InAlO3 [P6_3/mmc], Al_i center
functional: HSE06
remark: further charges may be stable
E(3+/2+) - E_VBM: 2.74 eV
E_CBM - E(3+/2+): 1.32 eV
E(2+/1+) - E_VBM: 2.98 eV
E_CBM - E(2+/1+): 1.08 eV
E(1+/0) - E_VBM: 4.01 eV
E_CBM - E(1+/0): 0.04 eV

zinc-blende SiGe [F-43m], P on Si's site next to interstitial H, an ordered alloy
functional: HSE06
remark: P_Si–H_i(+2) can rearrange into a lower defect
metastable E(2+/1+) - E_VBM: 0.21 eV
metastable E_CBM - E(2+/1+): 0.88 eV